Ti2Se (space group C2/m) was studied in MGGAC, where its N(E) within ~0.4 eV of E_F equals 0.807 states/eV per atom.
monoclinic Zn₃Se₂Te (space group Cc, monoclinic) was studied in HSE06 hybrid DFT, where its lattice parameter along the a axis equals 7.162 Å, its lattice parameter b equals 12.41 Å, its lattice parameter c equals 7.159 Å, its calculated density equals 5.332 g/cc, its average distance from each atom to its closest neighbor equals 2.499 Å and its β (conventional cell) equals 109.4 °.
a trigonal CoNiW₂P₄(10-10) slab (space group P-3m1, trigonal) (8.6 Å thick film) was studied in r2SCAN meta-GGA, where its N(E) within ~0.2 eV of E_F equals 0.487 states/eV per atom.
Within GGA-PBEsol, substitutional Si on the O site (site 4 of 4) in monoclinic lanthanum orthotantalate (1-in-16 replacement) is found to have a substitution energy of 7.6 eV.
Within rev-vdW-DF2, the (100) surface of SrAs (space group Immm) (6.9 Å film) is found to have a workfunction of 3.2 eV.
Zr4InGe (space group P4/mcc) was studied in HSE06 hybrid DFT, where its N(E) within ~0.4 eV of E_F equals 0.653 states/eV per atom.
Within HSE06 hybrid DFT, an orthorhombic Ca₃InGa(001) slab (space group Cmcm, orthorhombic) (7.9 Å thick film) is found to have a computed band gap of 0.0 eV.
Within MS-B86bl, monoclinic Ga₃SiCPN₂ (space group Pm, monoclinic) is found to have a volume of 13 Å^3/atom.